Crystal & Space group & Case & Functional & E_vac − EF [eV] \\
\hline
(010)-oriented marcasite-type nickel diantimonide surface & - & thickness t = 6.4 Å & r²SCAN & 4.50 \\
(110)-oriented RuIr surface & P4/mmm & thickness t = 9.6 Å & GGA-PBEsol & 5.32 \\